Simulation summary

Compound  Space group  System  Method  Remark  Result  experiment
ZrNbCo4  F-43m  neutral Zr antisite on the Co site (Zr_Co), 24-atom cell, from the pure elements  TM  doubtful: it includes the strain energy of another functional's geometry  defect formation energy 0.73 eV  -
CsNaSb  I4/mmm  (100) slab, 5.5 Å film  r2SCAN+rVV10  -  work function 1.69 eV  -
Bi4As4Se8TeS3  Pm  -  r2SCAN+D3(BJ)  doubtful: it includes the strain energy of another functional's geometry  energy of mixing from BiAsSe2Te and BiAsSe2S in the R-3m structure 6.348 meV/atom  -
Pt5GaP  P4/mmm  Pb substituting for Ga, 1 in 4  HSE  -  density of states within about 0.4 eV of the Fermi level 0.163 states/eV per atom  -
Sc4HfCu5  P4/mmm  (101) slab, 9.4 Å film  LDA  doubtful: it includes the strain energy of another functional's geometry  surface energy 2.01 J/m²  -
Sc2Zr2Se5S  Pm  -  r²SCAN  -  bulk modulus 48 GPa  -
MoP  P3m1  Lu substituting for Mo, 1 in 18  r²SCAN  -  density of states within about 0.4 eV of the Fermi level 0.402 states/eV per atom  -
1T-HfSe2  P-3m1  Mo substituting for Hf, 1 in 9  SCAN  doubtful: the moment doesn't fit the electron count, so bands are partly filled on this k-mesh  net spin moment of the cell 0.803 μB; largest spin moment on one atom 0.780 μB  -
Cs2MnBr6  -  (111) film, about 12 Å thick (on the ordered crystal's own axes)  PBEsol+DMFT  -  largest lasting moment of a d shell in the paramagnet 3.372 μB; largest instantaneous moment of a d shell 3.579 μB  -
Hf4Zr3C7  R-3m  neutral Zr vacancy defect (Vac_Zr) (site 1 of 2), 42-atom cell  r²SCAN  -  mean outward shift of the defect site's first shell of neighbours 0.129 Å; largest shift of a host atom 0.131 Å  -
Ti2GeN  R-3m  -  r2SCAN+SOC  -  energy of formation -1.22 eV per atom  -
Sb2S3  P-1  ultrathin sheet, 1 layer  HSE06+D3  -  theoretical smallest direct gap 3.315 eV; hole mass (harmonic mean over directions) 1.187 m_e  bulk Sb2S3 (Pnma): smallest direct gap 1.72 eV (single crystal, direct, optical absorption)
Sc4Pd2AuGa  R-3m  (10-10) slab, 6.7 Å film  r2SCAN+SOC  -  work function 3.42 eV  -
In2S3  Pbam  ultrathin sheet, 1 layer  r2SCAN+D3(BJ)-ATM  -  electron affinity 4.30 eV  -
TaNbMo2As8  Pm  -  HSE  -  energy of formation -0.47 eV per atom  -
Ca3Pt6PdB2  C2/m  neutral Pt vacancy defect (Vac_Pt) (12-fold site), 36-atom cell, from the pure elements  r2SCAN-L  doubtful: it includes the strain energy of another functional's geometry  defect formation energy 2.10 eV  -